Computed values

compound & observed & theory & remark & result \\
\hline
GaAs(100)/AlGaAs2(001) [zincblende (100)] heterostructure, lattice match 4 & the interface of GaAs with Ga0.5Al0.5As: valence band offset 210 meV (in size, deduced from two-dimensional hole gas at modulation-doped heterojunction) & r2SCAN+rVV10 with dielectric-dependent hybrid r2SCAN band edges & not checked against measurements & valence offset (film less substrate) 0.28 eV; conduction offset (film less substrate) -0.23 eV \\
rhombohedral Ga2O3(0001) grown on Al(111) & - & r2SCAN+rVV10 & this method missed its lab check & static permittivity of the film's bulk crystal along the normal 17.9; electronic permittivity of the film's bulk crystal along the normal 3.95 \\
Ir(111)/LaOBr(001) (matlockite structure) & - & r2SCAN+rVV10 & this method failed a lab check: a work of adhesion's change between two substrates & work of separation 0.42 J/m²; work of adhesion (at most twice the metal's surface energy) 0.42 J/m²; contact angle 149 degrees \\
BaAg5(0001) grown on YCu5(0001) & - & r2SCAN+rVV10 & - & work of separation 2.57 J/m²; shortest distance across 2.60 Å; contact potential -0.41 eV \\